Simulation summary

RPBE//rev-vdW-DF2 run on the reaction CHCCHCCCHCHO* → CHCCHCCCHCO* + H* on Ru(10-11) (remark: not checked against measurements) finished: reaction energy (each species adsorbed separately) = -0.55 eV